Simulation summary

[r2SCAN] NiAg5In4 [C2/m, monoclinic], +2.4% biaxial strain in the (001) plane, other dimensions held: density of states within about 0.2 eV of the Fermi energy = 0.425 states/eV per atom, average in-plane stress (σ_xx + σ_yy)/2 (tensile > 0) = 3.261 GPa
[LAK] Ti3Ru4Ni2Al3 [P3m1, trigonal] (remark: doubtful: it includes the strain energy of another functional's geometry): formation enthalpy = -0.81 eV atom⁻¹
[PBEsol] Co5PdAl6 [Cmmm, orthorhombic]: mean atomic volume = 11.8 A^3/atom
[LDA] Zr3Ru [Pm-3n, cubic]: mean atomic volume = 18.7 A^3/atom
[SG4] GaAl4N2As3 [I-4m2]: lowest optical-branch frequency at the BZ center (negative for an imaginary mode) = 58.86 cm⁻¹
[MACE-MPA-0 (machine-learned potential)] La2YLuO6 [Pm, monoclinic] (remark: without LO-TO splitting): highest optical phonon frequency at Γ = 524 cm⁻¹
[PBEsol] Mn2AlSi [I4/mmm, tetragonal], spins alternating (100) planes: density = 5.699 g/cm³, mean NN distance = 2.537 angstrom
[HSE06] MgZrSe2 [P63/mmc]: calculated energy gap = 0.69 eV